## calcium aluminum silicide CaAl2Si2 in I4/mmm, (116) surface
r2SCAN results
surface energy: 0.50 J/m2